[r²SCAN+rVV10] CdIn2GeAs4 (I-42m): D_calc = 5.59 g cm⁻³, decomposition energy ΔEd (compound minus competing phases) = 6 meV per atom, cohesive energy of the solid = 3.11 eV atom⁻¹
[DFT-r2SCAN] Cu4SnP10 (R3m): shear modulus μ = 59 GPa, E = 136 GPa
[DFT-r2SCAN] C40 NbSi2, (10-12) surface: surface energy σ = 2.25 J/m²
[DFT-r2SCAN] V2MnSi6 (C222): formation energy E_f of the most favorable swap defect between two different elements = 0.20 eV
[r²SCAN+rVV10] MgIn2Te4 (I-4), neutral missing Te atom (v_Te): change in net spin moment caused by a single vacancy = 0.00 Bohr magnetons
[DFT-r2SCAN] NbW4 (I4/m): D_calc = 16.92 g cm⁻³, decomposition energy ΔEd (compound minus competing phases) = 9 meV per atom, cohesive energy of the solid = 7.71 eV atom⁻¹, Fermi-level density of states = 0.36 per eV per atom
[DFT-HSE06] Zn2TaN3 (Cmc21), spin-unpolarized: calculated Eg^dir = 3.53 eV, D_calc = 7.74 g cm⁻³
[r²SCAN+rVV10] Ta2NiSe7 (C2/m): shear modulus μ = 24 GPa, E = 59 GPa
[r²SCAN+rVV10] C14 LuTc2: enthalpy of formation = -0.28 eV atom⁻¹
[DFT-r2SCAN] Fe4Al3Si (Im-3m), spin-unpolarized: calculated E_gap = 0.00 eV
[DFT-r2SCAN] LaFeNi8Ge4 (I4/mcm): mean energy for a set of vacant lattice sites = 0.98 eV
[r²SCAN+rVV10] HfSnS3 (Pnma), gap: HSE06, wavelength: 589, thickness: 500: calculated Kane parameter Ep for the transition across the lowest direct bandgap = 0.08 eV
[DFT-HSE06] MgCdSe2 (Pna21): net magnetic moment μ = 0.00 μB/atom
[r²SCAN, from the Fermi surface] LaLuIr4 (F-43m): mean plasma frequency = 2.20 eV
[r²SCAN+U] Cu8Mn7FeO16 (P-1): V/N = 11.5 Å^3/atom
[DFT-r2SCAN] CeScSi (I4/mmm): net magnetic moment μ = 0.68 μB/atom